DFT results

Compound & Space group & Theory & Shear modulus [GPa] & Young's modulus [GPa] & Poisson ratio & Density [g/cm³] & Hydrostatic bulk modulus [GPa] & Universal anisotropy index \\
\hline
α-CsSO2F & - & DFT-r2SCAN & 6.2 & 16.4 & 0.33 & 3.40 & 15.8 & 0.44 \\
Fe8Pt & I4/mmm & DFT-r2SCAN & 71.8 & 191 & 0.33 & 9.67 & 191 & 1.6 \\